When ordered KAl0.5In0.5Sb (space group Cm, no. 8) (3/3 SL) is calculated with DFT (PBEsol), the formation energy per atom is -0.3 eV per atom.